L12 ScIn3 | DFT-LDA (remark: doubtful: it includes the strain energy of another functional's geometry) | ΔEf: -0.37 eV/atom